First-principles data

At the DFT-HSE06 level, the (10-10) surface of AgIn (P6/mmm) (18.1 Å film) shows a calculated energy gap of 0.00 eV.
According to DFT-PBEsol, O3-type NaTiS₂ has a calculated energy gap of 0.00 eV.
According to PBEsol+DMFT, tetragonal IrCoGa₂(110) (P4/mmm) (6.3 Å thick) has a calculated energy gap of 0.00 eV.
At the OFR2 level, hexagonal Mg₃YSc₃(0001) (P6₃/m) (13.1 Å thick) shows a calculated energy gap of 0.00 eV.
According to MS0, orthorhombic BaSr₂InGaSn₂ (Imm2) has a calculated energy gap of 0.00 eV.
According to M06-2X, tetragonal ordered In₀.₈Al₀.₂P₀.₆As₀.₄ (I-4m2) has a calculated energy gap of 3.66 eV.
At the DFT-HSE06 level, rhombohedral Pd₂Sn₄Sb(10-11) (R-3m) (7.7 Å thick) shows a calculated energy gap of 0.00 eV.
According to DFT-r2SCAN, the (11-20) surface of GaAl2As3 (P3m1) (4.0 Å film) has a calculated energy gap of 2.17 eV.